Simulation summary

1. CoSn8 (space group P-62m), (10-10) surface, 13.9 Å film: HSE (remark: doubtful: it includes the strain energy of another functional's geometry) surface formation energy 0.27 J/m^2
2. L12 NbRu3 (space group Pm-3m), (311) surface, 7.0 Å film: r²SCAN+D3(BJ) surface formation energy 3.37 J/m^2